compound & method & remark & hop frequency per pathway in the second easiest direction at 25 °C [s⁻¹] & hop frequency per pathway in the second easiest direction at 100 °C [s⁻¹] & hop frequency per pathway in the second easiest direction at 250 °C [s⁻¹] & hop frequency per pathway in the second easiest direction at 400 °C [s⁻¹] \\
\hline
isolated Re adatom on Cu(110) & transition-state theory on r2SCAN+rVV10 & this method missed its lab check on barriers; the adatom is metastable, as it's lower once it enters or rearranges the surface; functionals disagree on its spin & 3e-15 & 8.2e-10 & 0.0013 & 3.5 \\